When the 12 O atoms (those within 4 Å of the defect) at an O vacancy (charge +2; the missing O was bonded to 2 In and 1 Ga; nearest metals In at 2.2 Å, Ga at 2.8 Å, In at 3.0 Å, Zn at 3.2 Å and Ga at 3.3 Å) in amorphous In-Ga-Zn oxide (In:Ga:Zn = 1:3:2) is calculated with r²SCAN (remark: not checked against measurements; a learned potential made the glass; without the cell's charged background, about 0.2 eV higher per unit of positive charge), the average initial-state O 1s core-level binding energy shift relative to the same atoms in the defect-free structure is 0.16 eV.
We ran r²SCAN on the 13 O atoms (those within 4 Å of the defect) at an O vacancy (charge 0; the missing O was bonded to 1 In, 1 Ga and 1 Zn; nearest metals Ga at 1.5 Å, In at 1.8 Å, Zn at 2.5 Å, Ga at 3.3 Å and Ga at 3.5 Å) in amorphous In-Ga-Zn oxide (In:Ga:Zn = 1:4:1) (remark: not checked against measurements; a learned potential made the glass) and found that its average initial-state O 1s core-level binding energy shift relative to the same atoms in the defect-free structure is -0.06 eV.
We ran r²SCAN on the 7 non-hydroxyl O atoms (those within 4 Å of the defect) at two interstitial H from a split H2 (charge 0; as one H on metal and a hydroxyl; the metals nearest to either H are Zn at 1.6 Å, Ga at 2.5 Å, Zn at 2.5 Å, Ga at 3.2 Å and In at 3.7 Å) in amorphous InGaZnO₄ with a low mass density of 4.75 g cm⁻³ (remark: not checked against measurements; a learned potential made the glass) and found that its average initial-state O 1s core-level binding energy shift relative to the same atoms in the defect-free structure is -0.05 eV.
When the 13 O atoms (those within 4 Å of the defect) at an O vacancy (charge +2; the missing O was bonded to 4 Ga; nearest metals Ga at 2.1 Å, Ga at 2.2 Å, Ga at 2.3 Å, Ga at 2.5 Å and Ga at 3.4 Å) in amorphous Ga₂O₃ is calculated with r²SCAN (remark: not checked against measurements; a learned potential made the glass; without the cell's charged background, about 0.2 eV higher per unit of positive charge), the average initial-state O 1s core-level binding energy shift relative to the same atoms in the defect-free structure is 0.48 eV.
When the 11 O atoms (those within 4 Å of the defect) at an O vacancy holding one H (charge -1; as H on metal; the missing O was bonded to 3 Zn; nearest metals Zn at 1.7 Å, Zn at 1.7 Å, Zn at 2.8 Å, Zn at 3.1 Å and In at 3.1 Å) in amorphous indium zinc oxide with an atomic In:Zn ratio of 1:2 is calculated with r²SCAN (remark: not checked against measurements; a learned potential made the glass; it may ionize in a larger cell; metals trap two of the electrons, and in HSE06 such forms are almost never as stable as charge +1; includes a lasting rearrangement of the glass; without the cell's charged background, about 0.2 eV higher per unit of positive charge), the average initial-state O 1s core-level binding energy shift relative to the same atoms in the defect-free structure is -0.30 eV.
When the 10 non-hydroxyl O atoms (those within 4 Å of the defect) at interstitial H (charge -1; as a hydroxyl; nearest metals In at 2.7 Å, In at 2.7 Å, In at 2.9 Å, In at 3.3 Å and In at 3.3 Å) in amorphous indium zinc oxide with an atomic In:Zn ratio of 5:1 is calculated with r²SCAN (remark: not checked against measurements; a learned potential made the glass; metals trap two of the electrons, and in HSE06 such forms are almost never as stable as charge +1; includes a lasting rearrangement of the glass; without the cell's charged background, about 0.2 eV higher per unit of positive charge), the average initial-state O 1s core-level binding energy shift relative to the same atoms in the defect-free structure is 0.00 eV.
We ran r²SCAN on the 14 O atoms (those within 4 Å of the defect) at an O vacancy (charge 0; the missing O was bonded to 1 In and 2 Ga; nearest metals In at 1.5 Å, Ga at 1.9 Å, In at 3.2 Å, Ga at 3.2 Å and Ga at 3.4 Å) in amorphous indium gallium oxide with an atomic In:Ga ratio of 2:1 (remark: not checked against measurements; a learned potential made the glass; includes a lasting rearrangement of the glass) and found that its average initial-state O 1s core-level binding energy shift relative to the same atoms in the defect-free structure is -0.08 eV.
We ran r²SCAN on the 9 non-hydroxyl O atoms (those within 4 Å of the defect) at interstitial H (charge -1; as a hydroxyl; nearest metals Ga at 2.4 Å, Ga at 2.4 Å, Ga at 2.5 Å, In at 2.6 Å and Ga at 3.1 Å) in amorphous indium gallium oxide with an atomic In:Ga ratio of 1:2 (remark: not checked against measurements; a learned potential made the glass; metals trap two of the electrons, and in HSE06 such forms are almost never as stable as charge +1; includes a lasting rearrangement of the glass; without the cell's charged background, about 0.2 eV higher per unit of positive charge) and found that its average initial-state O 1s core-level binding energy shift relative to the same atoms in the defect-free structure is -0.11 eV.
When the 11 O atoms (those within 4 Å of the defect) at an O vacancy (charge +2; the missing O was bonded to 2 Ga and 1 Zn; nearest metals Ga at 2.0 Å, Ga at 2.4 Å, Zn at 2.7 Å, Ga at 3.5 Å and Ga at 3.7 Å) in amorphous Ga-Zn oxide (Ga:Zn = 1:1) is calculated with r²SCAN (remark: not checked against measurements; a learned potential made the glass; without the cell's charged background, about 0.2 eV higher per unit of positive charge), the average initial-state O 1s core-level binding energy shift relative to the same atoms in the defect-free structure is 0.10 eV.
When the 13 O atoms (those within 4 Å of the defect) at an O vacancy holding one H (charge +1; as H on metal; the missing O was bonded to 2 Ga and 1 Zn; nearest metals Zn at 1.9 Å, Ga at 2.0 Å, Ga at 2.4 Å, Zn at 3.2 Å and Ga at 3.3 Å) in amorphous gallium zinc oxide with an atomic Ga:Zn ratio of 1:2 is calculated with r²SCAN (remark: not checked against measurements; a learned potential made the glass; without the cell's charged background, about 0.2 eV higher per unit of positive charge), the average initial-state O 1s core-level binding energy shift relative to the same atoms in the defect-free structure is 0.12 eV.
We ran r²SCAN on the 12 non-hydroxyl O atoms (those within 4 Å of the defect) at interstitial H (charge +1; as a hydroxyl; nearest metals In at 2.4 Å, In at 2.6 Å, In at 2.6 Å, In at 2.8 Å and In at 2.9 Å) in amorphous indium gallium oxide with an atomic In:Ga ratio of 3:1 (remark: not checked against measurements; a learned potential made the glass; without the cell's charged background, about 0.2 eV higher per unit of positive charge) and found that its average initial-state O 1s core-level binding energy shift relative to the same atoms in the defect-free structure is 0.14 eV.
We ran r²SCAN on the 13 non-hydroxyl O atoms (those within 4 Å of the defect) at interstitial H (charge +1; as a hydroxyl; nearest metals Zn at 2.4 Å, Zn at 2.5 Å, Zn at 2.5 Å, Zn at 2.7 Å and In at 3.2 Å) in amorphous In-Ga-Zn oxide (In:Ga:Zn = 1:1:4) (remark: not checked against measurements; a learned potential made the glass; without the cell's charged background, about 0.2 eV higher per unit of positive charge) and found that its average initial-state O 1s core-level binding energy shift relative to the same atoms in the defect-free structure is 0.14 eV.
When the 10 O atoms (those within 4 Å of the defect) at an O vacancy (charge 0; the missing O was bonded to 4 Zn; nearest metals Zn at 1.6 Å, Zn at 1.7 Å, Zn at 1.8 Å, Zn at 2.5 Å and In at 3.0 Å) in amorphous indium zinc oxide with an atomic In:Zn ratio of 1:5 is calculated with r²SCAN (remark: not checked against measurements; a learned potential made the glass; it may ionize in a larger cell), the average initial-state O 1s core-level binding energy shift relative to the same atoms in the defect-free structure is 0.06 eV.
When the 9 non-hydroxyl O atoms (those within 4 Å of the defect) at interstitial H (charge -1; as a hydroxyl; nearest metals Zn at 2.4 Å, In at 2.5 Å, Zn at 2.6 Å, In at 2.8 Å and In at 3.1 Å) in amorphous indium zinc oxide with an atomic In:Zn ratio of 2:1 is calculated with r²SCAN (remark: not checked against measurements; a learned potential made the glass; metals trap two of the electrons, and in HSE06 such forms are almost never as stable as charge +1; includes a lasting rearrangement of the glass; without the cell's charged background, about 0.2 eV higher per unit of positive charge), the average initial-state O 1s core-level binding energy shift relative to the same atoms in the defect-free structure is -0.09 eV.